DFT results

[PBEsol on r2SCAN geometries] substitutional Li on the Ru site in amorphous Ru50Ti50, averaged over sites (remark: not checked against measurements; a learned potential made the glass; only 2 sites gave a value; sites were chosen for an easy hop of the host's atom): migration barrier into a neighboring Ru vacancy = 0.30 eV
[r2SCAN] substitutional Nb on the Ru site in amorphous Ru37Ta37N26, averaged over sites (remark: not checked against measurements; a learned potential made the glass; some hops end in hardly any well; only 1 site gave a value; sites were chosen for an easy hop of the host's atom): migration barrier into a neighboring Ru vacancy = 1.40 eV, vacancy-hop activation energy relative to Ru self-diffusion (migration barrier difference minus binding energy) = -0.68 eV